Calculated properties

LAK on r2SCAN geometries gives an O atom (bonded to 1 In, 1 Ga and 1 Zn; 3.21 Å from the defect) at an O vacancy holding two H (charge +2; as one H on metal and a hydroxyl; the missing O was bonded to 2 In and 2 Zn; nearest metals In at 1.9 Å, In at 2.1 Å, Zn at 2.4 Å, Zn at 3.1 Å and Ga at 3.6 Å) in reduced-density amorphous InGaZnO₄ (ρ = 5.53 g cm⁻³) (remark: such values missed their lab check; a learned potential made the glass; the sign means little, as η is near 1) a quadrupole coupling C_Q of ¹⁷O of -3.37 MHz.
transition-state theory on HSE06-D3(BJ)//r2SCAN+rVV10 with a CCSD(T) cluster correction gives the etch step (*O)2SiF2 + H2O(g) → (*O)SiF2(OH) + *OH (H2O breaking the Si-O back bond; once the site has reacted with 1 HF) on a-SiO₂ with a free-OH surface coverage of 1.4 groups/nm² (at the Si that starts bonded to F at 1.58, F at 1.58, O at 1.59 and O at 1.60 Å, whose 1.60 Å bond breaks, 1.45 nm² cell) (remark: r2SCAN+rVV10 missed its lab check on barriers; one patch of a glass that a learned potential made; one site of one small amorphous model; the surface is metastable, as it has a lower form) a log10 of the rate of crossing the barrier in s⁻¹ (from the gas at 1 Torr, per free site, 25 °C) of -12.0, a log10 of the rate of crossing the barrier in s⁻¹ (from the gas at 1 Torr, per free site, 250 °C) of -6.0, a log10 of the rate of crossing the barrier in s⁻¹ (from the gas at 1 Torr, per free site, 600 °C) of -2.7, a log10 of the rate constant of crossing the barrier in s⁻¹ (from the adsorbed state, 25 °C) of -7.2, a log10 of the rate constant of crossing the barrier in s⁻¹ (from the adsorbed state, 250 °C) of 0.8 and a log10 of the rate constant of crossing the barrier in s⁻¹ (from the adsorbed state, 600 °C) of 5.0.